Q: What does HSE06 give for Sc4GeSe3 (Cmmm)?
A: The calculated band gap is 0.00 eV.

Task: estimate the HSE06 result for monoclinic Pd₂PtCd₂O₈ (C2/m) (same cell size and shape as Pd₂PtZn₂O₈).
Answer: calculated band gap 2.78 eV